Calculated properties

compound & space group & functional & atomic volume [A^3/atom] \\
\hline
Nb$_3$SbTe$_3$ & P6$_3$/m & r2SCAN meta-GGA & 26.1 \\
Nb2FeCo3 & P63/mmc & r2SCAN meta-GGA & 13.1 \\